DFT (PBEsol) gives the band of the O-H stretch of weakly hydrogen-bonded OH bonded to Si (one mode per cell) at the reacting site before the step O-SiMe3* + SiH2(NEt2)2 → O-SiH2(NEt2)* + SiMe3(NEt2) (earlier: SiMe3(NMe2) binds at O-H and loses NMe2 as HNMe2) on α-cristobalite SiO2(101) with 4.9 single silanols per nm² (1.6 nm² cell) (remark: not checked against measurements) an infrared intensity (per cell, field normal to the surface) of 16 km/mol.